Calculated properties

[DD-r2SCANH] monoclinic S2 Sb1 in C2/m, No. 12, (001) plane strained biaxially by -1%: computed Eg (direct) = 1.250 eV
[HSE06+D3(BJ)] triclinic C2 Cl1 N1 O1 in P1̄, No. 2, external pressure of 6 GPa: computed Eg (direct) = 4.266 eV
[WC] tetragonal Al3 As1 P2 in P4̄m2, No. 115, external pressure of 1 GPa: computed Eg (direct) = 1.300 eV
[HSE06+D3(BJ)] cinnabar-type HgSe in P3221, +3% biaxial strain in the (11-20) plane: computed Eg (direct) = 1.427 eV, E(ε) − E(0) = 8.469 meV/atom, mean in-plane normal stress in the tension-positive convention = 1.659 GPa [experiment: unstrained HgSe (F-43m): band gap = 0.0 eV (zero-gap material)]
[HISS+SOC] orthorhombic Cd1 Cl4 Na2 in Cmmm, No. 65, at the lattice parameters of Na₂MgCl₄: computed Eg (direct) = 6.091 eV
[DFT (r2SCAN)] orthorhombic Br4 Cl1 I1 La2 in Amm2, No. 38, external pressure of 1 GPa: computed Eg (direct) = 2.771 eV
[LAK] monoclinic As1 Ca4 Mg2 Sb3 in Cm, No. 8, at the lattice parameters of Sr₄Mg₂Sb₃As: computed Eg (direct) = 1.651 eV
[r2SCAN0] trigonal ordered Ga₀.₅Al₀.₅N in P3m1, No. 156: computed Eg (direct) = 5.249 eV